Calculated properties

Q: What does r2SCAN give for Co6Ru (R-3m, rhombohedral) (remark: doubtful)?
A: The E_form is 0.1 eV atom⁻¹.

Task: estimate the HSE06 result for Ag2I4Te (I4/m, tetragonal).
Answer: E_form -0.3 eV atom⁻¹

Q: What does r2SCAN give for CN3Ti6 (P2_1/m, monoclinic)?
A: The E_form is -1.4 eV atom⁻¹.

Q: What does PBEsol give for AsHLi2Sr (Cmcm, orthorhombic)?
A: The E_form is -0.8 eV atom⁻¹.

Task: estimate the r2SCAN result for Ga2SiTe (I-42d, tetragonal).
Answer: E_form -0.2 eV atom⁻¹

Q: What does r2SCAN give for Ca6SSe3Te2 (C2/m, monoclinic)?
A: The E_form is -2.2 eV atom⁻¹.

Q: What does PBEsol give for Mn2NiPt6 (Fmmm, orthorhombic) (remark: not the ground state)?
A: The E_form is -0.2 eV atom⁻¹.

Task: estimate the HSE06 result for HLiO7SrTa2 (Ama2, orthorhombic).
Answer: E_form -2.7 eV atom⁻¹

Task: estimate the r²SCAN+D3(BJ) result for SSe2TeZr2 (Cm, monoclinic).
Answer: E_form -1.5 eV atom⁻¹

Task: estimate the PBEsol result for GaIn8Pt3 (Pm-3m, cubic).
Answer: E_form -0.4 eV atom⁻¹

Task: estimate the LDA result for AgW (Cmme, orthorhombic) (remark: doubtful: it includes the strain energy of another functional's geometry).
Answer: E_form 0.3 eV atom⁻¹

Task: estimate the WC result for FeGa2Y8 (C2/m, monoclinic) (remark: doubtful: it includes the strain energy of another functional's geometry).
Answer: E_form -0.2 eV atom⁻¹

Task: estimate the r²SCAN+D3(BJ) result for a nanosheet of BaBi2F12 (P-1, triclinic) (1 layer).
Answer: E_form -2.5 eV atom⁻¹

Q: What does r²SCAN+D3(BJ) give for a nanosheet of BaF12V2 (P1, triclinic) (1 layer)?
A: The E_form is -3.2 eV atom⁻¹.

Task: estimate the PBEsol result for AgCaPdSi2 (I-4m2, tetragonal).
Answer: E_form -0.6 eV atom⁻¹

Q: What does optPBE-vdW give for RbZnP (P63/mmc) (remark: doubtful: it includes the strain energy of another functional's geometry)?
A: The E_form is -0.5 eV atom⁻¹.

Task: estimate the r²SCAN+D3(BJ) result for Ge2Y3 (P4/mbm, tetragonal).
Answer: E_form -0.9 eV atom⁻¹

Q: What does HSE06 give for ScTi2Zn6 (P6/mmm, hexagonal) (remark: doubtful: it includes the strain energy of another functional's geometry)?
A: The E_form is -0.2 eV atom⁻¹.

Q: What does HSE06 give for Cu3Ga2Hf2Ni (P3m1, trigonal) (remark: doubtful: it includes the strain energy of another functional's geometry)?
A: The E_form is -0.4 eV atom⁻¹.

Task: estimate the PBEsol result for Ag2Al2S3Se (C2, monoclinic).
Answer: E_form -0.7 eV atom⁻¹

Q: What does SCAN give for Ag2HgSiS4 (I-42m) (remark: doubtful: it includes the strain energy of another functional's geometry)?
A: The E_form is -0.4 eV atom⁻¹.

Task: estimate the TM result for Ag2CdS3SiTe (Cm, monoclinic) (remark: doubtful: it includes the strain energy of another functional's geometry).
Answer: E_form -0.3 eV atom⁻¹

Q: What does r2SCAN give for AlAu3CuGa3Zr4 (R3m, rhombohedral)?
A: The E_form is -0.6 eV atom⁻¹.

Task: estimate the r2SCAN result for Se3Ti2 (R-3, rhombohedral).
Answer: E_form -1.4 eV atom⁻¹

Task: estimate the r2SCAN result for Mg3Si2 (P4/mbm, tetragonal).
Answer: E_form -0.1 eV atom⁻¹

Task: estimate the RPA@r²SCAN result for H4PdRb2 (I4/mmm, tetragonal).
Answer: E_form -0.3 eV atom⁻¹

Task: estimate the r²SCAN+SOC result for Al2CuGaIr2Ti3 (Amm2, orthorhombic).
Answer: E_form -0.7 eV atom⁻¹

Q: What does r²SCAN+SOC give for BaScAuSe3 (P21/m) (remark: doubtful: it includes the strain energy of another functional's geometry)?
A: The E_form is -1.6 eV atom⁻¹.

Task: estimate the HSE06 result for Ti2WCo3Ge3 (Amm2) (remark: doubtful: it includes the strain energy of another functional's geometry).
Answer: E_form -0.3 eV atom⁻¹

Q: What does HSE06 give for AlGaIn3Sb5 (Imm2, orthorhombic)?
A: The E_form is -0.2 eV atom⁻¹.

Q: What does LDA give for AgCrTi2 (P4/mmm, tetragonal) (remark: doubtful: it includes the strain energy of another functional's geometry)?
A: The E_form is 0.0 eV atom⁻¹.

Task: estimate the PET-OMAD-S (machine-learned potential) result for TaTi3W4 (Cmm2, orthorhombic).
Answer: E_form 0.0 eV atom⁻¹